## O3Ru2 (space group Cmcm, No. 63), cell parameters taken from Fe2O3
DFT-PBEsol results
DOS within ~0.2 eV of E_F: 0.757 states/eV per atom

## HfPdRuGa (space group F-43m)
SCAN results
DOS within ~0.2 eV of E_F: 0.631 states/eV per atom
mean magnitude of the group velocity on the Fermi surface: 4.225 10⁵ m/s

## GaPdY (space group P-62m, No. 189), ε_biax = -2.4% in the (0001) plane
DFT-PBEsol results
remark: doubtful
DOS within ~0.2 eV of E_F: 0.684 states/eV per atom

## TiPtAg2 (space group P21/m), on the lattice of TiPtCo2
DFT-HSE06 results
DOS within ~0.2 eV of E_F: 0.425 states/eV per atom

## B2GeHf4Zn (space group P-6m2, No. 187), cell parameters taken from Hf4C2GeZn
r2SCAN+SOC results
DOS within ~0.2 eV of E_F: 0.504 states/eV per atom

## MoTiSe3Te (space group Cm), on the lattice of HfTiSe3Te
r2SCAN-L results
DOS within ~0.2 eV of E_F: 0.878 states/eV per atom

## Al2Co3Nb (space group P4/mmm, No. 123)
DFT-r2SCAN results
DOS within ~0.2 eV of E_F: 0.459 states/eV per atom

## FeCoGa (space group P63/mmc)
DFT-r2SCAN results
DOS within ~0.2 eV of E_F: 0.652 states/eV per atom
spin polarization ratio near the Fermi energy: -45.69 %
largest atomic spin magnetic moment: 2.837 Bohr magnetons